We ran rev-vdW-DF2 on CO2(ads) on O-precovered Ru(0001) with an O areal density of 11.8 × 10^14 cm⁻² (1.02 nm² cell) (remark: this method missed its lab check on clean surfaces; it binds differently on the clean surface) and found that its E_ads − E_ads(clean surface), positive if weaker is 0.29 eV.